[r2SCAN] WRh (Pmma): D_calc = 16.29 g/cm3, energy relative to competing phases = 55 meV per atom, cohesive energy (E_coh) = 6.85 eV atom⁻¹, Fermi-level density of states = 0.69 per eV per atom